Simulation summary

## Al2AsSb [C222]
DFT-r2SCAN results
electron effective mass: 0.26 electron masses

## Na2MgSiTe4 [I-42m]
DFT-r2SCAN results
electron effective mass: 0.35 electron masses